crystal & space group & system & functional & remark & result \\
\hline
rhombohedral lanthanum gallate & R$\bar{3}$c, no. 167 & under biaxial strain of -1.5% in the (0001) plane & DFT (PBEsol) & - & energy relative to the unstrained cell 6.561 meV/atom; mean in-plane stress, positive in tension -5.801 GPa \\
GeSi2O6 & C2 & -0.8% biaxial strain in the (100) plane & PET-OMAD-S (machine-learned potential) & - & volume 12.9 Å³/atom \\
ZrCu3O4 & P2/m & at 1.5 GPa & WC & - & net magnetic moment 0.11 μB/atom \\
Fe1 Ni3 Pt1 & I4mm, no. 107 & under biaxial strain of +2% in the (001) plane & EAM (force field) & doubtful: it relaxed to a cell whose proportions differ from the given one's by over 8% & energy relative to the unstrained cell 0.209 meV/atom; mean in-plane stress, positive in tension -0.047 GPa \\